{"formula": "BiZnO3", "sg": "P-1", "xc": "r²SCAN", "stiffness coefficient c45 [GPa]": 0.8, "stiffness coefficient c46 [GPa]": -2.0, "stiffness coefficient c56 [GPa]": -1.9}
{"formula": "LaAg2Ga", "sg": "Amm2", "xc": "r²SCAN", "stiffness coefficient c44 [GPa]": 10.7, "stiffness coefficient c55 [GPa]": 27.2, "stiffness coefficient c66 [GPa]": 40.7}
{"formula": "BaO3Te", "sg": "P21/m", "xc": "r²SCAN", "stiffness coefficient c44 [GPa]": 14.1, "stiffness coefficient c55 [GPa]": 22.9, "stiffness coefficient c66 [GPa]": 38.3, "stiffness coefficient c15 [GPa]": 5.5, "stiffness coefficient c25 [GPa]": 5.1, "stiffness coefficient c35 [GPa]": 5.4}
{"formula": "Ba2ZnMoN4", "sg": "Pmmn", "xc": "r²SCAN", "remark": "elastically unstable", "stiffness coefficient c11 [GPa]": 193, "stiffness coefficient c12 [GPa]": 38.1, "stiffness coefficient c13 [GPa]": 57.4, "stiffness coefficient c22 [GPa]": 150, "stiffness coefficient c23 [GPa]": 59.8, "stiffness coefficient c33 [GPa]": 173}
{"formula": "Rb4CuSi2O7", "sg": "P-1", "xc": "r²SCAN", "stiffness coefficient c44 [GPa]": 27.8, "stiffness coefficient c55 [GPa]": 19.6, "stiffness coefficient c66 [GPa]": 15.8, "stiffness coefficient c14 [GPa]": -3.3, "stiffness coefficient c15 [GPa]": 1.1, "stiffness coefficient c16 [GPa]": 1.8}
{"formula": "Cr2RhRu", "sg": "Pmmn", "xc": "r²SCAN", "stiffness coefficient c11 [GPa]": 386, "stiffness coefficient c12 [GPa]": 97.1, "stiffness coefficient c13 [GPa]": 118, "stiffness coefficient c22 [GPa]": 323, "stiffness coefficient c23 [GPa]": 153, "stiffness coefficient c33 [GPa]": 341}
{"formula": "C10H12Cl2N2Si", "sg": "C2/c", "xc": "r2SCAN+rVV10", "stiffness coefficient c11 [GPa]": 24.5, "stiffness coefficient c12 [GPa]": 14.9, "stiffness coefficient c13 [GPa]": 9.1, "stiffness coefficient c22 [GPa]": 18.3, "stiffness coefficient c23 [GPa]": 11.4, "stiffness coefficient c33 [GPa]": 16.0}
{"formula": "MgNiRh", "sg": "Imma", "xc": "r²SCAN", "stiffness coefficient c11 [GPa]": 245, "stiffness coefficient c12 [GPa]": 90.0, "stiffness coefficient c13 [GPa]": 109, "stiffness coefficient c22 [GPa]": 271, "stiffness coefficient c23 [GPa]": 126, "stiffness coefficient c33 [GPa]": 224}
{"formula": "F3OOs", "sg": "P212121", "xc": "r²SCAN", "stiffness coefficient c11 [GPa]": 60.2, "stiffness coefficient c12 [GPa]": 22.3, "stiffness coefficient c13 [GPa]": 20.7, "stiffness coefficient c22 [GPa]": 134, "stiffness coefficient c23 [GPa]": 37.6, "stiffness coefficient c33 [GPa]": 98.0}
{"formula": "HfNi3", "sg": "R-3m", "xc": "r²SCAN", "stiffness coefficient c11 [GPa]": 330, "stiffness coefficient c12 [GPa]": 135, "stiffness coefficient c13 [GPa]": 129, "stiffness coefficient c33 [GPa]": 360, "stiffness coefficient c44 [GPa]": 79.4, "stiffness coefficient c14 [GPa]": -7.6}
{"formula": "C5H7BClNO2", "sg": "Pc", "xc": "r2SCAN+rVV10", "stiffness coefficient c44 [GPa]": 11.3, "stiffness coefficient c55 [GPa]": 16.3, "stiffness coefficient c66 [GPa]": 20.8, "stiffness coefficient c15 [GPa]": -5.3, "stiffness coefficient c25 [GPa]": 9.1, "stiffness coefficient c35 [GPa]": -8.8}
{"formula": "Ti2TaIn", "sg": "P4/mmm", "xc": "r²SCAN", "stiffness coefficient c11 [GPa]": 174, "stiffness coefficient c12 [GPa]": 110, "stiffness coefficient c13 [GPa]": 89.2, "stiffness coefficient c33 [GPa]": 154, "stiffness coefficient c44 [GPa]": 89.2, "stiffness coefficient c66 [GPa]": 81.6}
{"formula": "Nd3O7Sb", "sg": "Cmcm", "xc": "r²SCAN", "stiffness coefficient c44 [GPa]": 101, "stiffness coefficient c55 [GPa]": 81.5, "stiffness coefficient c66 [GPa]": 78.9}
{"formula": "V7Ni", "sg": "I4/mmm", "xc": "r²SCAN", "stiffness coefficient c11 [GPa]": 274, "stiffness coefficient c12 [GPa]": 167, "stiffness coefficient c13 [GPa]": 143, "stiffness coefficient c33 [GPa]": 288, "stiffness coefficient c44 [GPa]": 49.7, "stiffness coefficient c66 [GPa]": 89.0}
{"formula": "Mo3Ta3V2", "sg": "Immm", "xc": "r²SCAN", "stiffness coefficient c44 [GPa]": 104, "stiffness coefficient c55 [GPa]": 74.3, "stiffness coefficient c66 [GPa]": 61.2}
{"formula": "C28H38Cl2Cu2N2P2PtS2", "sg": "P-1", "xc": "r2SCAN+rVV10", "stiffness coefficient c44 [GPa]": 6.8, "stiffness coefficient c55 [GPa]": 4.2, "stiffness coefficient c66 [GPa]": 8.5, "stiffness coefficient c14 [GPa]": 2.5, "stiffness coefficient c15 [GPa]": 0.6, "stiffness coefficient c16 [GPa]": 2.7}